α-GdB3O6 by PBE => site magnetic moment (max.) 6.83 Bohr magnetons, saturation magnetisation μ_0M_s 0.00 T, ferromagnetic stabilization energy relative to the lowest competing magnetic order 0.0 meV per magnetic atom
HfFe8Al4 (I4/mmm, #139) by r2SCAN => site magnetic moment (max.) 2.80 Bohr magnetons, saturation magnetisation μ_0M_s 1.26 T, magnitude of the spin polarisation P at the Fermi energy 3 %, ferromagnetic stabilization energy relative to the lowest competing magnetic order 180.8 meV per magnetic atom
BaAlF5 (P212121) by HSE06 => magnetic moment per atom 0.00 μB per atom
LuYF6 (Fm-3m, #225) by r2SCAN => volume 20.0 Å³ per atom